rock-salt barium sulfide (Fm-3m), at 3 GPa | GW (G0W0 from LDA) | calculated minimum vertical band gap 3.611 eV; vs experimental value: BaS (NaCl structure, Fm-3m) at ambient pressure: smallest direct gap 3.94 eV (2 K, at X)
β-tungsten disilicide, -3% biaxial strain in the (0001) plane | GGA-PBE | calculated minimum vertical band gap 0.662 eV